* GaSnO$_{2}$ in C2/m: r²SCAN+rVV10 volume 14.4 Å³/atom
* Ti$_{3}$MoC$_{4}$ in R-3m: r²SCAN+DMFT at 600 K with a fixed double counting magnetic ions' share of the states at the poorer edge of the gap by DMFT, taken as 0 if there is no gap or a wide band sets it 0.00 %